First-principles data

Task: estimate the TPSS result for the (11-20) surface of MgZnO2 (R-3m) (8.9 Å film) (remark: doubtful: it includes the strain energy of another functional's geometry).
Answer: surface energy σ 1.87 J/m2

Q: What does r²SCAN give for the (11-20) surface of HgZnSSe (P3m1) (6.1 Å film)?
A: The surface energy σ is 0.29 J/m2.

Task: estimate the LDA result for the (100) surface of TiSi (Cmmm) (7.2 Å film) (remark: doubtful: it includes the strain energy of another functional's geometry).
Answer: surface energy σ 1.89 J/m2

Task: estimate the PET-MAD-S 1.6 (machine-learned potential) result for a (001)-oriented surface of C49 TiSi2 (Cmcm, #63) (7.2-Å-thick slab).
Answer: surface energy σ 1.86 J/m2

Q: What does PBE+U give for a (100)-oriented surface of HfTiO4 (P21, #4) (9.9-Å-thick slab) (remark: doubtful: it includes the strain energy of another functional's geometry)?
A: The surface energy σ is 1.35 J/m2.

Task: estimate the LDA result for a (010)-oriented surface of GeSi2N4 (P21/m, #11) (4.5-Å-thick slab) (remark: doubtful: it includes the strain energy of another functional's geometry).
Answer: surface energy σ 3.00 J/m2

Q: What does PET-MAD-S 1.6 (machine-learned potential) give for a (100)-oriented surface of GaAlAs2 (Pmn21, #31) (8.1-Å-thick slab)?
A: The surface energy σ is 0.76 J/m2.

Task: estimate the MACE-MPA-0 (machine-learned potential) result for the (11-20) surface of Hg2STe (P3m1) (8.8 Å film).
Answer: surface energy σ 0.04 J/m2

Task: estimate the PBE result for a (110)-oriented surface of full-Heusler MnCo2Si (5.9-Å-thick slab) (remark: doubtful: it includes the strain energy of another functional's geometry).
Answer: surface energy σ 2.33 J/m2

Task: estimate the r²SCAN result for a (111)-oriented surface of Au (9.5-Å-thick slab).
Answer: surface energy σ 0.86 J/m2
Experiment gives Au (fcc, Fm-3m) a mean surface energy of 1.4 J/m² (solid surface tension).

Task: estimate the PBEsol result for a (001)-oriented surface of Rh (9.5-Å-thick slab).
Answer: surface energy σ 2.75 J/m2

Q: What does r²SCAN give for a (11-20)-oriented surface of TaNbC2 (P-6m2, #187) (5.5-Å-thick slab) (remark: doubtful: it includes the strain energy of another functional's geometry)?
A: The surface energy σ is 2.24 J/m2.

Q: What does PBE give for the (10-10) surface of wurtzite GaN (P63mc) (11.0 Å film)?
A: The surface energy σ is 1.62 J/m2.

Task: estimate the r²SCAN result for the (110) surface of Li2PtSb (F-43m) (18.0 Å film).
Answer: surface energy σ 0.70 J/m2

Q: What does PBE give for a (0001)-oriented surface of quartz (SiO2) (P3221, #154) (5.5-Å-thick slab) (remark: doubtful: it includes the strain energy of another functional's geometry)?
A: The surface energy σ is 2.19 J/m2.
When SiO2 (quartz, P3121) is measured, the mean surface energy is 0.78 J/m² (powder).

Task: estimate the rSCAN result for a (10-10)-oriented surface of AlN (16.2-Å-thick slab) (remark: doubtful: it includes the strain energy of another functional's geometry).
Answer: surface energy σ 2.43 J/m2

Task: estimate the PBE+D3(BJ) result for a (100)-oriented surface of orthorhombic Cu2GeSe3 (4.0-Å-thick slab) (remark: doubtful: it includes the strain energy of another functional's geometry).
Answer: surface energy σ 0.50 J/m2

Q: What does LDA give for a (10-10)-oriented surface of delta′-NbN (P63/mmc, #194) (10.3-Å-thick slab) (remark: doubtful: it includes the strain energy of another functional's geometry)?
A: The surface energy σ is 2.93 J/m2.

Task: estimate the PET-OMat-S (machine-learned potential) result for the (001) surface of AuAg3 (Pmmn) (10.0 Å film).
Answer: surface energy σ 0.74 J/m2

Q: What does r²SCAN give for a (010)-oriented surface of HfNbAl6 (C2/m, #12) (3.9-Å-thick slab) (remark: doubtful: it includes the strain energy of another functional's geometry)?
A: The surface energy σ is 1.99 J/m2.

Q: What does SevenNet-l3i5 (machine-learned potential) give for a (001)-oriented surface of rock-salt SnTe (9.6-Å-thick slab)?
A: The surface energy σ is 0.20 J/m2.

Q: What does SevenNet-l3i5 (machine-learned potential) give for a (10-10)-oriented surface of SnSi5C6 (P31m, #157) (14.3-Å-thick slab)?
A: The surface energy σ is 2.39 J/m2.

Task: estimate the SevenNet-0 (machine-learned potential) result for a (11-20)-oriented surface of InBP2 (P3m1, #156) (3.7-Å-thick slab).
Answer: surface energy σ 0.09 J/m2

Q: What does PBEsol give for the (010) surface of Ag3CuSn2 (Immm) (6.3 Å film)?
A: The surface energy σ is 0.84 J/m2.